Calculated properties

* aluminum arsenide (AlAs) (F-43m), Mg_Al substitutional defect at a 90° Shockley partial with Al core, Burgers vector 1/6⟨112⟩, line along ⟨110⟩, glide plane (111), core structure: glide set, with the double-period reconstruction, one defect per 16.1 Å of line: r2SCAN distance between magnesium and its closest atom in the bulk, charge -1 2.55 Å, q_Löwdin(Mg), bulk, defect charge -1 1.44 e
* magnesium interstitial in hydrogenated SiCN glass, 21 at.% hydrogen, charge 0, mean over cells' lowest sites: r2SCAN (remark: this method missed its lab check; the glass is a bond-switching model; the guest binds to a flaw of the glass in some cells) distance from Mg to its nearest neighbor 1.96 Å
* gallium phosphide (GaP) (F-43m), Mg_Ga substitutional defect at a 30° Shockley partial with Ga core, Burgers vector 1/6⟨112⟩, line along ⟨110⟩, glide plane (111), core structure: glide set, with its core atoms paired along the line, one defect per 15.4 Å of line: r2SCAN nearest-neighbor distance of Mg at the dislocation core, charge state -1 2.49 Å, Loewdin partial charge of the magnesium atom at the dislocation core, for overall defect charge -1 1.44 e, lowest-energy site to core center distance (q = -1) 3.1 Å, excess Voronoi cell volume in the defect-free core at its preferred segregation site (charge state -1) 5.1 %
* indium phosphide (InP) (F-43m), magnesium on the indium sublattice at the P-core 30° Shockley partial dislocation, Burgers vector 1/6⟨112⟩, line along ⟨110⟩, glide plane (111), core structure: glide set, with its core atoms paired along the line, one defect per 16.7 Å of line: r2SCAN distance between magnesium and its closest atom in the bulk, charge -1 2.53 Å, q_Löwdin(Mg), bulk, defect charge -1 1.43 e